{"compound": "InGaZnO₄", "space_group": "P2/m", "system": "vacancy-Al pair (v_In–Al_Zn), ordered-cation cell, In site, coordination number 6 (O), d_avg = 2.19 Å, M = 1 μB (q = -1), M = 0 μB (q = -2)", "method": "HSE06 + one-dimensional multiphonon theory", "remark": "from an extrapolated curve; near or past the s-wave limit, so it only shows fast capture; such values missed their lab check badly, and real capture can be far faster", "σ_p(T = 300 K) for direct multiphonon capture of a hole at a defect of charge -2 [cm²]": 1.5e-13, "σ_p(T = 150 K) for direct multiphonon capture of a hole at a defect of charge -2 [cm²]": 2.7e-13, "σ_p(T = 450 K) for direct multiphonon capture of a hole at a defect of charge -2 [cm²]": 9.8e-14, "nonradiative hole capture coefficient at 300 K, direct multiphonon emission, for a centre initially in charge state -2 [cm³/s]": 1.2e-06, "E_a(σ_p) near 300 K, q = -2 before capture [eV]": -0.02}
{"compound": "2H-AlN", "system": "Cr-on-Al substitution (Cr_Al), net magnetization 2 μB (q = +1), 3 μB (q = 0)", "method": "HSE06 + one-dimensional multiphonon theory", "remark": "the carrier changes its orbital on the way; from an extrapolated curve; other routes probably dominate; such values missed their lab check badly, and real capture can be far faster", "direct multiphonon electron capture cross-section at 300 K, charge state +1 [cm²]": 1.4e-24, "direct multiphonon electron capture cross-section at 150 K, charge state +1 [cm²]": 1.4e-24, "direct multiphonon electron capture cross-section at 450 K, charge state +1 [cm²]": 3.8e-24, "electron trapping coefficient at 300 K via direct multiphonon emission, trap charge state +1 prior to capture [cm³/s]": 3e-17, "apparent activation energy for thermally activated electron capture, from σ_n(T) near 300 K, capture at charge +1 [eV]": 0.03}
{"compound": "diamond cubic Si", "space_group": "Fd3̄m", "system": "Se-S pair (Se_Si–S_Si), net magnetization 1 μB (q = +1), 0 μB (q = 0)", "method": "HSE06 + one-dimensional multiphonon theory", "remark": "depends on the cell's size; from an extrapolated curve; other routes probably dominate; such values missed their lab check badly, and real capture can be far faster", "direct multiphonon electron capture cross-section at 300 K, charge state +1 [cm²]": 2.1e-15, "direct multiphonon electron capture cross-section at 150 K, charge state +1 [cm²]": 1.4e-15, "direct multiphonon electron capture cross-section at 450 K, charge state +1 [cm²]": 3.2e-15, "electron trapping coefficient at 300 K via direct multiphonon emission, trap charge state +1 prior to capture [cm³/s]": 4.4e-08, "apparent activation energy for thermally activated electron capture, from σ_n(T) near 300 K, capture at charge +1 [eV]": 0.02}
{"compound": "rutile (TiO₂)", "system": "vanadium-on-Ti substitution, net magnetization 1 μB (q = 0), 2 μB (q = -1)", "method": "HISS + one-dimensional multiphonon theory with HSE06 coupling", "remark": "depends on the cell's size; the host also self-traps holes; other routes probably dominate; depends on where the coupling is taken; such values missed their lab check badly, and real capture can be far faster", "σ_p(T = 300 K) for direct multiphonon capture of a hole at a defect of charge -1 [cm²]": 5.7e-20}
{"compound": "wurtzite ZnO", "space_group": "P6₃mc", "system": "zinc–oxygen divacancy (v_Zn–v_O), net magnetization 1 μB (q = +1), 0 μB (q = 0)", "method": "r²SCAN + one-dimensional multiphonon theory with HSE06 coupling", "remark": "one charge would lose its carrier to a band; such values missed their lab check badly, and real capture can be far faster", "σ_p(T = 300 K) for direct multiphonon capture of a hole at a defect of charge 0 [cm²]": 5.9e-16}
{"compound": "ordered Hf₀.₅Zr₀.₅O₂", "space_group": "Pc", "system": "C-on-O substitution (C_O), 2Hf+2Zr-coordinated O site (mean 2.19 Å), net spin polarization 1 μB in the +5 charge state and 0 μB in the +4 charge state", "method": "r²SCAN + one-dimensional multiphonon theory with HSE06 coupling", "remark": "it has rearranged away from the named sites; one charge is never the lowest (negative U); an unsure charge correction; a lower structure may be missing; the host also self-traps holes; the repulsion is overstated; such values missed their lab check badly, and real capture can be far faster", "σ_p(T = 300 K) for direct multiphonon capture of a hole at a defect of charge +4 [cm²]": 3.1e-21}
{"compound": "4H-SiC", "space_group": "P63mc", "system": "Al on C's site, on the hexagonal site of C, net spin 1 μB at charge 0 and 0 μB at charge -1, in a metastable form at charge -1", "method": "DD-r²SCAN + one-dimensional multiphonon theory with HSE06 coupling", "remark": "the same atoms are lower as another defect; other routes probably dominate; such values missed their lab check badly, and real capture can be far faster", "direct multiphonon electron capture cross-section at 300 K, charge state 0 [cm²]": 4.3e-21}
{"compound": "monoclinic Ga₂O₃", "system": "As-on-Ga substitution (As_Ga), gallium site having 6 oxygen neighbours, mean distance 2.00 Å, excess of spin-up over spin-down worth 1 μB at charge +1 and 0 μB at charge 0, charge +1 relaxed to a metastable form", "method": "HISS + one-dimensional multiphonon theory with HSE06 coupling", "remark": "one charge is never the lowest (negative U); the host also self-traps holes; depends on where the coupling is taken; such values missed their lab check badly, and real capture can be far faster", "σ_p(T = 300 K) for direct multiphonon capture of a hole at a defect of charge 0 [cm²]": 4.7e-24}